First-principles data

PBE0-D3(BJ)//ωB97X-D3(BJ) predicts that gaseous RuOCl4 (name: tetrachlorooxoruthenium) (remark: not checked against measurements) has a vertical ionization energy of 10.41 eV, an IE_ad (rearranged cation structure) of 10.13 eV, a vertical electron affinity of 3.84 eV, an EA (adiabatic) of 4.48 eV and a vertical electron detachment energy of the anion of 4.86 eV. CCSD(T)//ωB97X-D3(BJ) predicts that gaseous BH(NH2) (name: amidohydridoboron) (remark: not checked against measurements) has a vertical ionization energy of 8.05 eV and a first adiabatic ionization energy of 6.92 eV. CCSD(T)//ωB97X-D3(BJ) gives gaseous PI3 (name: phosphorus triiodide) a vertical ionization energy of 8.93 eV. CCSD(T)//ωB97X-D3(BJ) predicts that gaseous cod (name: 1,5-cyclooctadiene) has a vertical ionization energy of 9.19 eV and a first adiabatic ionization energy of 8.75 eV. CCSD(T)//ωB97X-D3(BJ) predicts that gaseous GeH2(SMe2) (name: (dimethyl sulfide)dihydridogermanium) (remark: not checked against measurements) has a vertical ionization energy of 7.94 eV, a first adiabatic ionization energy of 7.26 eV, an adiabatic electron affinity (anion is a weakly bound complex of fragments) of 0.41 eV and a vertical detachment energy of the anion (weakly bound fragments) of 1.35 eV. PBE0-D3(BJ)//ωB97X-D3(BJ) gives gaseous dmamp (name: 1-dimethylamino-2-methyl-2-propoxyl radical) (remark: not checked against measurements) a vertical ionization energy of 7.71 eV, an IE_ad (rearranged cation structure) of 4.85 eV, a vertical electron affinity of 1.34 eV and a vertical electron detachment energy of the anion of 1.95 eV. ωB97M-V//ωB97X-D3(BJ) gives gaseous ScCl3(CO) (name: carbonyltrichloroscandium) (remark: not checked against measurements) a vertical ionization energy of 11.38 eV, a first adiabatic ionization energy of 10.62 eV, a vertical electron affinity of 1.14 eV, an EA (adiabatic) of 1.92 eV and a vertical electron detachment energy of the anion of 2.63 eV. CCSD(T)//ωB97X-D3(BJ) predicts that gaseous RuBr (name: ruthenium monobromide) (remark: not checked against measurements; includes a large, rough spin-orbit shift) has a vertical ionization energy of 8.13 eV, a first adiabatic ionization energy of 8.05 eV and an EA (adiabatic) of 1.58 eV.